Simulation summary

[DFT-PBEsol] trigonal Al₆NiRh₃ [P3m1], (112̄0)-oriented surface, 4.1 Å film: γ_surf = 1.80 J m⁻²
[DFT-HSE06] tetragonal In₄ZnPd [P4/mmm], (1 0 1)-oriented surface, 14.8 Å film: work function φ = 4.02 eV